* amorphous HfO2 at 6.7 OH·nm⁻² bearing the O-Ru(EtCp)* species left when Ru(EtCp)(dmpd) reacts with O-H* and loses its dmpd ligand as Hdmpd, reaction Ru(EtCp)* + H2 → RuH* + EtCpH, supercell area of 1.19 nm²: ωB97M-V//r2SCAN+rVV10 (remark: not checked against measurements; one patch of a glass that a learned potential made; the reference surface relaxed to a lower form) E(separated products) − E(separated reactants) 3.04 eV, ΔEr for non-interacting reactants going to non-interacting products, with the surface annealed 2.54 eV
* bare Ru(0001), reaction MoOCl4 → MoCl4* + O*, 1.01 nm² cell: optB88-vdW//r2SCAN+rVV10 (remark: not checked against measurements) reaction energy before product desorption, relative to the separated reactants, with the surface annealed -4.46 eV
* TiN(111) slab with NH groups filling all the positions that would continue the N sublattice, reaction N-H* + MoOCl4 → N-MoOCl3* + HCl, supercell area of 0.93 nm²: optB88-vdW//r2SCAN+rVV10 (remark: not checked against measurements; the path was followed in a higher electronic state) ΔEr for forming the adsorbed products from the non-interacting reactants -1.16 eV, desorption energy E_des of the gas-phase product 0.47 eV
* W (110), bare, reaction Hf(NMe2)4 → C8H23HfN4* + H* (by C-H scission; Hf(NMe2)4 = tetrakis(dimethylamido)hafnium) at a full inhibitor layer of pentanenitrile (bound by BuCN → C5H8N* + ½ H2; 2.7 per nm²), less one molecule per cell,, supercell area of 1.48 nm²: r2SCAN+rVV10 (remark: not checked against measurements; other bonds change too) ΔEr for forming the adsorbed products from the non-interacting reactants -1.99 eV
* (110) face of molybdenum with a half monolayer of atomic oxygen adsorbed in threefold hollow positions (2×1 periodicity), reaction MoO2Cl2 → MoO2Cl* + Cl* at a full inhibitor layer of butanethiol (bound by BuSH → C4H9S* + ½ H2; 5.0 per nm²), less one molecule per cell,, supercell area of 1.82 nm²: optB88-vdW//r2SCAN+rVV10 (remark: not checked against measurements; the reference layer relaxed to a lower form) ΔEr for forming the adsorbed products from the non-interacting reactants -0.11 eV
* methylated amorphous SiO2 (a model of SiOCH), with 2.8 Si-CH3 and 1.4 OH per nm², carrying the product of O-H* + Mo(MeCp)(CO)2(NO) → O-Mo(CO)2(NO)* + MeCpH, reaction Mo(CO)2(NO)* + H2 → Mo(CO)(NO)(H2)* + CO, 1.45 nm² cell: r2SCAN+rVV10 (remark: not checked against measurements; one patch of a glass that a learned potential made; the slab may have a lower form) ΔEr for forming the adsorbed products from the non-interacting reactants 1.26 eV, E(separated products) − E(separated reactants) 1.36 eV, desorption energy E_des of the gas-phase product 0.10 eV
* disordered RuO2 layer on Ru(0001), with 3.8 OH per nm² (a model of ruthenium's native oxide), reaction O-H* + Ru(EtCp)2 → O-Ru(EtCp)* + EtCpH (Ru(EtCp)2 = bis(ethylcyclopentadienyl)ruthenium), supercell area of 1.57 nm²: r2SCAN+rVV10 (remark: not checked against measurements; one patch of a glass that a learned potential made) ΔEr for forming the adsorbed products from the non-interacting reactants -0.55 eV, E(separated products) − E(separated reactants) 1.35 eV, ΔEr for non-interacting reactants going to non-interacting products, with the surface annealed 0.84 eV, desorption energy E_des of the gas-phase product 1.90 eV
* model native oxide of Mo: a-MoO3, 4.1 OH nm⁻², reaction MoCl5 → MoCl4* + Cl* at a full inhibitor layer of (dimethylamino)trimethylsilane (bound by SiMe3(NMe2) + H* → SiC3H9* + C2H7N; 2.7 per nm²), supercell area of 1.46 nm²: HSE06-D3(BJ)//r2SCAN+rVV10 (remark: not checked against measurements; a product has no bond to the surface, and might desorb; an electron may have moved between the precursor and the surface; its electronic state is in doubt; may be too low, as electrons probably enter the slab's coarsely sampled conduction band; one patch of a glass that a learned potential made) ΔEr for forming the adsorbed products from the non-interacting reactants -0.63 eV